Computed values

HSE06@PBE gives a two-dimensional crystal of S1 Se1 W1 (R3m, rhombohedral) (2 layers) (remark: doubtful) an electron affinity of 2.95 eV.

PBE+D3 gives a sheet of Cd2SbPS6 (Cm) (1 layer) a calculated lowest direct band-gap energy E_dir of 1.519 eV.

LDA gives a (112̄0) slab of Cr1 Na1 Se2 (R3̄m, rhombohedral) (5.7 Å film) a net magnetic moment μ of 0.75 μB/atom.

PBE+D3(BJ) predicts that Cl substituting for S (site 4 of 4) in HfZrS2TeSe (Pm) (1 in 8) (remark: doubtful: the moment doesn't fit the electron count, so bands are partly filled on this k-mesh) has a total magnetization of the cell of 0.615 Bohr magnetons and a maximum local spin moment of 0.112 Bohr magnetons.

r2SCAN+D3(BJ) predicts that a sheet of Ga2TeS (R3m) (1 layer) (remark: doubtful) has an electron affinity of 4.29 eV.

PBE gives Va_Al⁰ (site 1 of 3) in Al3 Ga1 O6 (Cm, monoclinic) (30-atom cell) a mean radial displacement of the defect's first coordination shell (positive outward) of 0.241 Å and a greatest distance moved by any host atom of 0.397 Å.

LDA predicts that a (100) slab of Ni4 V1 Zr1 (C2/m, monoclinic) (3.9 Å film) has an electronic density of states near the Fermi level (within about 0.2 eV) of 1.513 states/eV per atom.

PBEsol gives a (100) slab of Ni3 Sn2 (Pnma, orthorhombic) (7.1 Å film) a surface energy σ of 1.60 J m⁻².

PBEsol predicts that a (110) slab of Al2 Co1 Cu1 (P4/mmm, tetragonal) (8.2 Å film) has a net magnetic moment μ of 0.08 μB/atom.

PBE predicts that Va_Ba⁰ in barium titanium oxide (Pm, monoclinic) (30-atom cell) has a mean radial displacement of the defect's first coordination shell (positive outward) of 0.044 Å and a greatest distance moved by any host atom of 0.100 Å.

WC predicts that the (010) surface of TaNb2P3 (Cc) (14.1 Å film) (remark: doubtful: it includes the strain energy of another functional's geometry) has a surface energy σ of 2.66 J m⁻².

SevenNet-l3i5 (machine-learned potential) predicts that Ge1 Ni1 Ru1 Si1 (P2₁, monoclinic) has a VRH shear modulus G of 53.58 GPa, an isotropic Young's modulus in the Voigt–Reuss–Hill (VRH) scheme of 145.8 GPa, a ν (Hill average) of 0.361, a longitudinal wave speed cL in a polycrystal of 5.456 km/s, an isotropic aggregate VS of 2.547 km/s and a θD from elastic constants of 362.3 K.

PBE predicts that a (110) slab of Ni1 Pt1 V1 (Imm2, orthorhombic) (6.5 Å film) has a work function of 4.99 eV.

PBEsol predicts that a (112̄0) slab of Ge2 Pb1 Si1 (P3m1, trigonal) (8.3 Å film) has a surface energy σ of 0.68 J m⁻².

PBEsol gives C1 O6 Si1 Ti1 (P2, monoclinic) (remark: doubtful: the cell and its end members may not have kept one structure) a ΔE_mix vs. C222 TiSi₂O₆ and C222 TiC₂O₆ of -1.690 meV/atom.

PBEsol gives a (110) slab of Cr1 N2 Zr1 (P4/mmm, tetragonal) (8.8 Å film) a work function of 2.95 eV.

EAM (force field) gives the (10-10) surface of L11 PtCu (R-3m) (3.9 Å film) a surface energy σ of 2.66 J m⁻².

r2SCAN predicts that the (110) surface of YHg (Pm-3m) (15.6 Å film) (remark: doubtful) has an electronic density of states near the Fermi level (within about 0.2 eV) of 0.824 states/eV per atom.

PBE+D3 predicts that P_Se in S1 Se1 Sn1 (P2₁/m, monoclinic) (1 in 8) has a total magnetization of the cell of 1 Bohr magnetons and a maximum local spin moment of 0.562 Bohr magnetons.

AM05 predicts that a (110) slab of chalcopyrite magnesium silicon nitride (I4̄2d, tetragonal) (8.1 Å film) has a VBM depth below vacuum of 5.25 eV.

PBE predicts that Cu_Te⁰ in pyrite-type copper ditelluride (24-atom cell) has a mean radial displacement of the defect's first coordination shell (positive outward) of 0.056 Å and a greatest distance moved by any host atom of 1.005 Å.

PBE predicts that Al_Mg (site 3 of 3) in Cd1 Mg5 Te6 (C2, monoclinic) (1 in 15) (remark: doubtful: it includes the strain energy of another functional's geometry) has a substitutional energy of 1.32 eV.

PBEsol predicts that a (111) slab of H6 Mg2 Os1 (Fm3̄m, cubic) (15.3 Å film) has a slab thickness d between the centres of the outermost atoms of 13.63 Å and a shortest nearest-neighbor distance of 1.695 Å.

PBEsol predicts that Fe_Pt (site 2 of 2) in Ge1 Pd1 Pt1 Si1 (Pm, monoclinic) (1 in 8) has a substitutional energy of 0.53 eV.

LAK gives the (110) surface of TiSiO4 (Imm2) (14.6 Å film) an electron affinity of 5.52 eV.

MACE-MPA-0 (machine-learned potential) predicts that ZnCd3Ge2Si2O12 (P1) has an atomic volume of 9.9 A^3/atom.

PBE gives Hf1 Si8 Ti4 V2 Zr1 (Cmmm, orthorhombic) (remark: doubtful: the cell and its end members may not have kept one structure) a ΔE_mix vs. Pmmm ZrTi₂VSi₄ and Pmmm HfTi₂VSi₄ of 0.162 meV/atom.

PBE gives a (101̄0) slab of niobium(IV) carbide (P6₃/mmc, hexagonal) (5.4 Å film) an electronic density of states near the Fermi level (within about 0.2 eV) of 0.458 states/eV per atom.

PET-MAD-S 1.6+D3(BJ) (machine-learned potential) gives hexagonal LiZnSb (P63mc) an atomic volume of 19.6 A^3/atom.

PET-MAD-S 1.6 (machine-learned potential) predicts that S_Ta⁰ in S4 Ta1 W1 (P3̄m1, trigonal) (36-atom cell, from the pure elements) (remark: doubtful: it includes the strain energy of another functional's geometry) has a defect formation energy of 5.78 eV.

PBE+D3(BJ) predicts that a two-dimensional crystal of scandium(III) telluride (R3̄m, rhombohedral) (3 layers) has a VBM depth below vacuum of 5.12 eV.

PBE gives Pt2Mo-type MoNi2 (Immm) (remark: doubtful: it includes the strain energy of another functional's geometry) a heat of formation of -0.06 eV atom⁻¹.